{"compound": "(2×2)-O_hcp/Ru(0001) at θ_O = 0.25", "system": "C atom (bonded to 3 H and O; one of 4 alike) of intact adsorbed Hf(OMe)4, surface coverage 0.99 nm⁻²", "method": "PBEsol ΔSCF on r²SCAN+rVV10 geometries", "remark": "its lab check passed, but had no case like this", "binding energy of the C 1s photoemission line (zero at the Fermi level, calibrated using one measured line) [eV]": 285.75}
{"compound": "gaseous trimethoxy(phenyl)silane (SiPh(OMe)3)", "system": "C atom (bonded to H and 2 C; C-C 1.39 to 1.40 Å; one of 2 alike), free gas-phase molecule", "method": "RPBE ΔSCF on r²SCAN+rVV10 geometries", "C 1s core ionization energy (vacuum-level reference, calibrated using one measured peak) [eV]": 289.95, "C 1s XPS peak shift in binding energy, referenced to C with 4 bonded H neighbours in CH4 vapour [eV]": -0.89}
{"compound": "adsorbate-free Mo(110)", "system": "C atom (in C6H6N; bonded to H and 2 C, and to Mo of the surface; C-C 1.43 to 1.45 Å, C-surface Mo 2.39 Å) of the adsorbed product of the step aniline → NHPh* + H* (aniline dissociates at a bond to H), surface coverage 0.89 nm⁻²", "method": "PBEsol ΔSCF on r²SCAN+rVV10 geometries", "remark": "its lab check passed, but had no case like this; the product may have lower forms", "binding energy of the C 1s photoemission line (zero at the Fermi level, calibrated using one measured line) [eV]": 284.62}
{"compound": "(-111)-oriented monoclinic HfO2 after surface hydroxylation (2.3 × 10¹⁴ terminal and 2.3 × 10¹⁴ bridging OH groups/cm²)", "system": "C atom (bonded to O, and to Hf of the surface) of intact adsorbed CO, surface coverage 0.76 nm⁻²", "method": "PBEsol ΔSCF on r²SCAN+rVV10 geometries", "remark": "its lab check passed, but had no case like this; less sure, as electrons probably drifted into a level that the hole pulls down", "C 1s binding energy (referenced to the vacuum level of the adsorbate-free surface, calibrated to one measured line) [eV]": 293.38}
{"compound": "amorphous SiO2 with 4.1 OH per nm²", "system": "C atom (in C6H16HfN2; bonded to 3 H and N; one of 2 alike) of the adsorbed product of the step O-H* + O-Hf(NEtMe)3* → (O)2Hf(NEtMe)2* + HNEtMe (earlier: Hf(NEtMe)4 binds at O-H and loses NEtMe as HNEtMe), coverage 0.69 per nm²", "method": "r²SCAN ΔSCF on r²SCAN+rVV10 geometries", "remark": "its lab check passed, but had no case like this; one small patch, and a learned potential made the glass; the surface is metastable, as it has a lower form; the product may have lower forms", "C 1s binding energy (referenced to the vacuum level of the adsorbate-free surface, calibrated to one measured line) [eV]": 290.95}
{"compound": "adsorbate-free Rh(111)", "system": "C atom (in C10H10Co2O4; bonded to C and 2 Co, and to 3 Rh of the surface) of reacted dicobalt hexacarbonyl tert-butylacetylene (split into C10H10Co2O4 (on Rh) and 2 × CO (on Rh)), surface coverage 1.01 nm⁻²", "method": "r²SCAN ΔSCF on r²SCAN+rVV10 geometries", "remark": "its lab check passed, but had no case like this; other products may be lower", "binding energy of the C 1s photoemission line (zero at the Fermi level, calibrated using one measured line) [eV]": 283.98}
{"compound": "OH-terminated bixbyite In2O3(111) with a bridging OH density of 3.4 nm⁻²", "system": "C atom (in C9H24HfN3; bonded to 3 H and N; C-N 1.45 Å) of the adsorbed product of the step O-H* + Hf(NEtMe)4 → O-Hf(NEtMe)3* + HNEtMe, surface coverage 0.56 nm⁻²", "method": "HSE06 ΔSCF on r²SCAN+rVV10 geometries", "remark": "its lab check passed, but had no case like this; the product may have lower forms", "C 1s binding energy (referenced to the vacuum level of the adsorbate-free surface, calibrated to one measured line) [eV]": 289.50}
{"compound": "gaseous pyrrole", "system": "C atom (bonded to H, N and C; one of 2 alike), free gas-phase molecule", "method": "PBEsol ΔSCF on r²SCAN+rVV10 geometries", "C 1s core ionization energy (vacuum-level reference, calibrated using one measured peak) [eV]": 290.84, "C 1s XPS peak shift in binding energy, referenced to C with 4 bonded H neighbours in CH4 vapour [eV]": 0.00}